DFT results

Si(100)-(2×1):H with H–Si–Si–H dimers, surface Si atom (bonded to 3 Si, and to Hf of the adsorbate; 0.2 Å above the adsorbate-free surface's top heavy atom) beside the adsorbed product of the step Si-H* + HfCp(NMe2)3 → Si-Hf(C5H5)(NMe2)2* + HNMe2, adsorbed at a surface density of 0.85 × 10¹⁴ per cm² | r2SCAN on r2SCAN+rVV10 geometries (remark: the product may have lower forms) | initial-state Bader charge of Si (no core hole): -0.20 e | QTAIM charge of Si in the presence of the core hole, including the hole's charge: -1.34 e
amorphous mixed oxide of indium, gallium and zinc in the atomic proportions 2:1:3, O atom (bonded to 1 In and 2 Zn; to 1 In and 3 Zn without the defect; 3.83 Å from the defect) at interstitial H (charge +1; as a hydroxyl; nearest metals In at 2.3 Å, Zn at 2.5 Å, In at 2.6 Å, Zn at 3.0 Å and In at 3.1 Å) | LAK on r2SCAN geometries (remark: such values missed their lab check; a learned potential made the glass) | C_Q(¹⁷O): 3.94 MHz
α-GaN, N antisite on the Ga site, spin state with total moment 0 μB for defect charge +2 and 1 μB for defect charge +1, metastable form of the defect at charge +1 | HSE06 (remark: such barriers missed their lab check, and real ones can be far lower) | classical electron capture barrier at charge +2 from the configuration coordinate diagram: 0.69 eV | ΔE_b for e⁻ capture (Marcus), initial charge state +2: 0.51 eV | classical barrier for hole capture at charge state +1 (configuration-coordinate diagram): 0.03 eV | Marcus barrier for valence-band hole capture by the +1 charge state: 0.01 eV
a Si dangling bond (backed by two Si and one O) near the interface of SiO2 on Si(001), 1.2 Å into the Si from interface 1, total charge 0, reaction: Si-H + HF → Si-F + H2 | r2SCAN (remark: one path at one site in one model; not checked against measurements) | E_TS − [E(neutral passivated site) + E(HF, gas)]: 0.98 eV | FS energy vs. lone neutral passivated center and HF(g): -1.37 eV | ΔE_rxn (separated reactants → separated products): -1.34 eV